Simulation summary

Crystal, Space group, System, Theory, Remark, Result
tetragonal BaTiO3, P4mm, "As on Ti's site, with the pure elements as reservoirs", HSE, the perfect host is probably unstable at 0 K; a hybrid suits this metal reservoir poorly; not checked against measurements, formation energy with Fermi level in mid gap 5.98 eV; most stable charge with Fermi level in mid gap 1 e; formation energy with Fermi level at valence band top (charge +1) 4.29 eV; formation energy with Fermi level at valence band top (charge -1) 9.18 eV
SrPt5, P6/mmm, r2SCAN structure, r²SCAN, -, "product ρλ of resistivity and mean free path (constant mean free path, along a) 15.3 ×10⁻¹⁶ Ω m²; product ρλ of resistivity and mean free path (constant mean free path, along c) 9.41 ×10⁻¹⁶ Ω m²; product ρλ of resistivity and mean free path (constant mean free path, from the conductivity's mean over directions) 12.7 ×10⁻¹⁶ Ω m²"
monoclinic hafnium(IV) oxide, P21/c, "vacant oxygen site neighboring substitutional zirconium on the hafnium site, at the O site with 3 Hf neighbors (average distance 2.08 Å), spin moment 1 μB in the +1 charge state and 0 μB in the 0 charge state, with the 0 charge state in a metastable structure", HSE, the host also self-traps holes; such energies were too low in their lab check, vertical emission energy if radiative (hole capture at charge 0) 3.07 eV; vertical photoionization energy (hole release from charge +1) 5.08 eV
dissociation of SiN(C(CH3)(NCH3))(CH3)* into Me-amd* and Si* on the Cu(111) surface, -, "Me-amd: N,N'-dimethylacetamidinate", r²SCAN+rVV10//rev-vdW-DF2, not checked against measurements, reaction energy (each species adsorbed separately) 0.47 eV